We ran HSE06 on a substitutional scandium impurity at the hafnium site (Sc_Hf) in cubic hafnium pyrovanadate in Pa-3 (1/4 substitution) and found that its substitution energy is 3.67 eV.
We ran PBEsol on a neutral vacant lead site (Va_Pb) (site 2 of 2) in triclinic Pb3CdSn2S6 in P-1 (36-atom supercell, elemental reference states) and found that its formation energy is 1.24 eV.